Simulation summary

SiC (C2/m), (100) slab, 10.0-Å-thick slab
functional: r²SCAN+D3(BJ)
surface energy: 1.57 J/m²
experiment: SiC (hexagonal, P63mc): mean surface energy 3 J/m²